Calculated properties

crystal, space group, theory, remark, energy of mixing from KNaCd2Bi2 and KNaCd2As2 in the P4mm structure [meV/atom]
KNaCd2BiAs, Imm2, HSE06, doubtful: it includes the strain energy of another functional's geometry, 13.99